Calculated properties

tetragonal LaInBi [I41md]
functional: PBE
density of states within about 0.2 eV of the Fermi level: 0.539 states/eV per atom